Computed values

Task: estimate the LAK result for Ag2Pt3Zn in P4/mmm.
Answer: calculated band gap 0.00 eV

Q: What does PBEsol give for CaCu2Pb2Sc in P-3m1 (+1% isotropic strain within the (0001) plane)?
A: The volume is 21.6 Å³/atom.

Task: estimate the r²SCAN result for Hf2Zr4TiVN4 in Imm2.
Answer: density of states within about 0.4 eV of the Fermi level 0.479 states/eV per atom and highest zone-centre vibration of the computed cell 550.3 cm⁻¹

Q: What does MS2 give for Al2As3GaInP in Pm?
A: The volume is 23.5 Å³/atom.

Task: estimate the rVV10 result for NaGaAs in C2/m (+3.38% shear strain between [001] and [010]).
Answer: calculated band gap 0.00 eV

Task: estimate the PBEsol result for AlGa5N6 in Cmmm (-2% isotropic strain within the (001) plane).
Answer: volume 9.0 Å³/atom

Task: estimate the HSE06 result for ordered Ba0.8Sr0.2Te in R-3m (uniaxial [0001] strain of +1.2%) (remark: without LO-TO splitting).
Answer: highest zone-center phonon frequency 144 cm-1

Task: estimate the optB88-vdW result for Au4ScSn in F-43m.
Answer: formation energy -0.23 eV/atom

Task: estimate the PBEsol result for MnFe2Co3 in P4/mmm (-2.4% biaxial strain in the (110) plane) (remark: without LO-TO splitting).
Answer: highest zone-center phonon frequency 322 cm-1

Task: estimate the vdW-DF3-opt2 result for FN2Sr2 in C2/c.
Answer: calculated band gap 0.00 eV

Q: What does WC give for AlCaNi3Zn in P2/m?
A: The density of states within about 0.2 eV of the Fermi level is 0.561 states/eV per atom.

Task: estimate the AM05 result for trititanium tetranitride (Ti3N4) in C2/m (remark: doubtful: it includes the strain energy of another functional's geometry).
Answer: formation energy -1.73 eV/atom